Computed values

PBEsol ΔSCF on r²SCAN+rVV10 geometries predicts that a surface Ru atom (bonded to 9 Ru, and to B and Cl of the adsorbate; 0.1 Å above the adsorbate-free surface's top heavy atom; one of 2 alike) beside reacted BCl3 (split into BCl2 (on Ru) and Cl (on Ru)) on bare Ru(0001) (coverage 0.99 per nm²) (remark: its lab check passed, but had no case like this; other products may be lower) has a core-level Ru 3d5/2 binding energy (from the Fermi level, calibrated to one measured line) of 279.80 eV and a core-level Ru 3d5/2 binding-energy shift (relative to the substrate's own line) of -0.19 eV.
PBEsol + Boltzmann transport predicts that CaPd₅ (space group P6/mmm, No. 191) (remark: the same calculation in r2SCAN missed its lab check) has a phonon-limited resistivity at 373 K (along a) of 24.6 μΩ cm, a phonon-limited resistivity at 373 K (along c) of 17.9 μΩ cm and a phonon-limited resistivity at 373 K (averaged over directions) of 21.9 μΩ cm.
transition-state theory on optB88-vdW//r²SCAN+rVV10 gives the reaction Mo(cht)(CO)3 → Mo(cht)(CO)2* + CO (Mo(cht)(CO)3 = tricarbonyl(cycloheptatriene)molybdenum) at a full inhibitor layer of bis(dimethylamino)dimethylsilane (bound by SiMe2(NMe2)2 + H* → SiC4H12N* + C2H7N; 1.8 per nm²), less one molecule per cell, on OH-terminated amorphous Al₂O₃ (7.2 OH nm⁻²) (1.11 nm² supercell, gas pressure 10 Pa) (remark: not checked against measurements; one patch of a glass that a learned potential made; the slab has a lower form; with estimated vibrations) a log10 of the net rate per site in s⁻¹, ignoring competing reactions (150 °C) of -5.4, a log10 of the net rate per site in s⁻¹, ignoring competing reactions (250 °C) of -4.7 and a log10 of the net rate per site in s⁻¹, ignoring competing reactions (350 °C) of -4.3.
HSE06 ΔSCF on r²SCAN geometries predicts that an O atom (neighbours Ga at 1.90 Å (which has 4 O), Zn at 1.95 Å (5 O), In at 2.07 Å (4 O); 2.65 Å from the defect) at an O vacancy holding one H (charge +1; as H on metal; the missing O was bonded to 4 In; nearest metals In at 2.2 Å, In at 2.3 Å, In at 2.5 Å, In at 2.5 Å and Ga at 3.5 Å) in low-density non-crystalline InGaZnO₄ (mass density 5.53 g/cm³) (remark: not checked against measurements; a learned potential made the glass; without the cell's charged background, about 0.2 eV higher per unit of positive charge) has a core-level O 1s binding-energy shift (relative to its element's mean in the defect-free film) of 0.46 eV.
r²SCAN+rVV10 gives a substrate-free film of 7 cation layers cut parallel to (0001) from a wurtzite-type GaN crystal (P63mc) (clean surface) (remark: not checked against measurements) a spacing between cation layers 1 and 2 (counted from the polarization's positive face) of 2.631 Å, a spacing between cation layers 2 and 3 (counted from the polarization's positive face) of 2.583 Å, a spacing between cation layers 3 and 4 (counted from the polarization's positive face) of 2.577 Å, a spacing between cation layers 4 and 5 (counted from the polarization's positive face) of 2.576 Å, a spacing between cation layers 5 and 6 (counted from the polarization's positive face) of 2.584 Å and a spacing between cation layers 6 and 7 (counted from the polarization's positive face) of 2.607 Å.
HSE06-D3(BJ)//r²SCAN+rVV10 gives the etch step (*N)2(*NH)TiF + HF(g) + H2O(g) → (*N)2TiF2···*NH2 + H2O(g) (HF adding across the Ti-N back bond (to *NH), with H2O as the proton's relay; Ti in place of the reacting Si atom) on β-Si₃N₄(0001) with surface group densities of 6.0 nm⁻² for NH₂ and 6.0 nm⁻² for NH (in-plane cell area of 1.50 nm²) (remark: not checked against measurements) a co-adsorption energy of both molecules before reaction (negative if bound) of -1.24 eV, a reaction energy (from the separated reactants to the separated products) of -0.85 eV, a reaction energy (from the separated reactants to the adsorbed products, before desorption) of -1.15 eV and a desorption energy of the gaseous product of 0.30 eV.
r²SCAN gives (111) cleavage through a layer of interstitial Li in elemental silicon (space group Fd-3m, No. 227) (Li areal density 1.95 nm⁻², i.e. 1 per 4 in-plane primitive cells, uncharged cell, interlayer spacing 2.36 Å at the cut) (remark: not checked against measurements; may depend on the slab's thickness; less certain, as the guest may lift the face's reconstruction) a change in the relaxed work of separation per Li atom (its segregation energy from the crystal to the new surface, negative if it embrittles) of -1.34 eV, a relative change in the relaxed work of separation (from the pure crystal's) of -13.8 % and a relaxed work of separation (both faces together) of 2.61 J/m².
HISS gives Cᵢ in baddeleyite-type hafnium(IV) oxide (total magnetic moment 1 μB for q = +3 and 0 μB for q = +2, metastable configuration at q = +2) (remark: one charge is never the lowest (negative U)) a mass-weighted displacement ΔQ between the charge states (+3/+2) of 3.36 amu^½ Å and a largest displacement of an atom between the charge states (+3/+2) of 0.31 Å.
ωB97M-V//ωB97X-D3(BJ) gives the gas-phase dissociation GeH2(SiH3)⁺ → GeH2 + SiH3⁺ (remark: not checked against measurements) a dissociation energy at 0 K of 2.58 eV.
r²SCAN+rVV10 predicts that bis(ethylbenzene)molybdenum adsorbed on a full inhibitor layer of acetic acid (bound by AcOH → C2H3O2* + ½ H2; 7.4 per nm²), less one molecule per cell, on pristine W(110) (supercell area of 1.48 nm²) has a shortest distance from the molecule's H to an inhibitor's H of 2.22 Å, a height of the precursor's Mo above the undisturbed layer's top heavy atom of 4.3 Å and a net Bader charge of the adsorbed molecule of 0.00 e.
transition-state theory on ωB97M-V//r²SCAN+rVV10 predicts that the reaction [C4H10O2Si]H* + Hf(NMe2)4 → [C4H10O2Si]Hf(NMe2)3* + HNMe2 (Hf(NMe2)4 = tetrakis(dimethylamido)hafnium) at a full inhibitor layer of butyltrihydroxysilane (bound by Si(nBu)(OH)3 + H* → SiC4H11O2* + H2O; 2.8 per nm²), less one molecule per cell, on OH-terminated amorphous SiO₂ (4.1 OH nm⁻²) (1.45 nm² supercell, gas pressure 10 Pa) (remark: not checked against measurements; from a constrained structure, not a true saddle; one patch of a glass that a learned potential made; the slab has a lower form; with estimated vibrations) has a log10 of the net rate per site in s⁻¹, ignoring competing reactions (150 °C) of 4.1, a log10 of the net rate per site in s⁻¹, ignoring competing reactions (250 °C) of 4.0 and a log10 of the net rate per site in s⁻¹, ignoring competing reactions (350 °C) of 3.0.
transition-state theory on r²SCAN-D4//PBE0-D3(BJ) gives the gas-phase reaction TeCl2 + NH3 → TeCl(NH2) + HCl (remark: not checked against measurements; the saddle lies below the separated products; the barrier from the reactants' complex may be much higher) a log10 of the rate per molecule in s⁻¹ under 100 Pa of the co-reactant (200 °C) of 1.4, a log10 of the rate per molecule in s⁻¹ under 100 Pa of the co-reactant (300 °C) of 1.5 and a log10 of the rate per molecule in s⁻¹ under 100 Pa of the co-reactant (400 °C) of 1.6.
HSE predicts that LaIr₂As₂ (space group P4/nmm, No. 129) (DFT-r2SCAN optimised crystal structure) has a mean Fermi velocity of 6.08 ×10⁵ m/s.
r²SCAN predicts that a vacancy of Si in 4H-SiC (space group P63mc) (on the quasi-cubic site of Si, net spin 2 μB at charge -2 and 1 μB at charge -3) (remark: such values missed their lab check) has an emission width at 0 K (hole capture at charge -3) of 0.34 eV.
rev-vdW-DF2 predicts that single Rh atom on free-standing monolayer 1H-TaS₂ with one S of the top layer substituted by O (remark: the same calculation in r2SCAN+rVV10 missed its lab check) has a binding energy (at its deepest site, against the free atom, positive if bound) of 5.57 eV, an energy relative to the free atom (at the transition state for passing through) of -2.33 eV, an energy relative to bulk Rh (at its deepest site) of 0.54 eV, an energy relative to bulk Rh (at the transition state for passing through) of 3.78 eV, an energy relative to an adatom on the pristine sheet (at its deepest site) of -0.91 eV and an energy relative to an adatom on the pristine sheet (at the transition state for passing through) of 2.33 eV.
r²SCAN predicts that Cl on Al's site in Al8Mo3 (space group C2/m) (the 4i Al site whose nearest neighbor is Al at 2.65 Å, cell with β = 101°) (remark: not checked against measurements) has a formation energy relative to that of Cl's most stable site (extreme Al-rich limit, where a native defect costs no energy) of 3.18 eV, a formation energy relative to that of Cl's most stable site (extreme Mo-rich limit, where a native defect costs no energy) of 0.66 eV and a formation energy relative to that of Cl's most stable site (chemical potentials midway between their two extremes) of 1.28 eV.
r²SCAN + Boltzmann transport with a constant relaxation time predicts that Zr₅AlSb₃ (space group P6₃/mcm, No. 193) (DFT-r2SCAN optimised crystal structure) (remark: this method missed its lab check on Hall coefficients for a constant mean free path) has an ordinary weak-field Hall coefficient at 295 K (negative if electron-like) (field along a) of 0.329 ×10⁻¹⁰ m³/C, an ordinary weak-field Hall coefficient at 295 K (negative if electron-like) (field along c) of -9.93 ×10⁻¹⁰ m³/C and an ordinary weak-field Hall coefficient at 295 K (negative if electron-like) (averaged over directions) of -3.09 ×10⁻¹⁰ m³/C.
harmonic transition-state theory on RPBE//rev-vdW-DF2 predicts that Rh(CH₂CHCH₂)(a) → Rh(a) + CH₂CHCH₂(a) on the (111) face of rhodium has a log10 of the forward rate constant in s⁻¹ (200 °C) of 3.8, a log10 of the forward rate constant in s⁻¹ (300 °C) of 5.2, a log10 of the forward rate constant in s⁻¹ (400 °C) of 6.2 and a log10 of the backward rate constant in s⁻¹ (300 °C, per site at unit coverages) of 10.3.
DD-PBE0 on HSE06 geometries predicts that N_O-Hᵢ in m-zirconium(IV) oxide (defect charge +1, S = 1/2, O position (3 × Zr, d_avg = 2.09 Å), ~C1 point symmetry) (remark: this charge is never the stable one) has a net spin on all the H atoms of 0.04 electrons, a net spin on all the N atoms of 0.73 electrons, a net spin on all the O atoms of 0.22 electrons and a net spin on all the Zr atoms of 0.00 electrons.
HSE06 (relaxed in HSE06) predicts that N on O's site in amorphous In-Ga-Zn oxide (In:Ga:Zn = 3:1:1) (at an O site originally bonded to In at 2.09 Å, In at 2.12 Å, In at 2.15 Å) (remark: a learned potential made the glass; not checked against measurements, and a related check on crystals missed; the RPA puts such levels lower in energy; one site in one model) has a transition level below conduction band (+1/-1) of 0.42 eV.
r²SCAN predicts that tetragonal (P42/nmc) ZrO2 with Sc on 6.25% of the cation sites and compensating vacancies on 1.56% of the O sites (clamped to the polar phase's (111) plane at +1% biaxial strain, in its own lowest orientation, one quasi-random Zr30Sc2O63 cell) (remark: the same calculation in r2SCAN+rVV10 missed its lab check) has a mean static permittivity (at fixed strain) of 50.3, a static permittivity normal to the film (at fixed strain, with its fourfold axis at about 55° to the film's normal) of 36.9, a lowest principal static permittivity (at fixed strain) of 19.3, a middle principal static permittivity (at fixed strain) of 48.2 and a highest principal static permittivity (at fixed strain) of 83.3.
ωB97M-V//r²SCAN+rVV10 predicts that the reaction Zr(HCOO)* + F* + HCOOH(g) → Zr(HCOO)2* + HF(g) at a top Zr atom (originally bonded to already come out onto the surface, 6.4 Å from its site, and has 6 F) on fluorinated monoclinic ZrO2(-111), with 18.0 F per nm² (in a rebuilt form of the surface, 1.33 nm² cell) (remark: not checked against measurements; includes a rearrangement of the surface; the surface has many rebuilt forms, and lower ones may exist; the surface is metastable, as it has a lower form) has a reaction energy of the ligand's uptake of -0.44 eV.
r²SCAN gives Ga on In's site next to interstitial O in bixbyite In2O3 (space group Ia-3) (charge +2, on the In site with 6 O at 2.13 to 2.23 Å) a Bader charge of O (one atom 1.0 Å from the defect's centre) of -0.21 e, a Bader charge of O (one atom 1.9 Å from the defect's centre) of -0.65 e, a Bader charge of O (one atom 2.0 Å from the defect's centre) of -0.65 e, a Bader charge of O (one atom 2.1 Å from the defect's centre) of -1.28 e, a Bader charge of O (one atom 2.3 Å from the defect's centre) of -1.28 e and a Bader charge of O (mean over 2 atoms 2.4 Å from the defect's centre) of -1.29 e.
B2GP-PLYP-D3(BJ)//ωB97X-D3(BJ) gives the dissociative attachment process e + GeHF₂Cl → Cl + GeHF₂⁻ in the gas phase (remark: not checked against measurements) a thermochemical threshold energy at 0 K of 1.51 eV.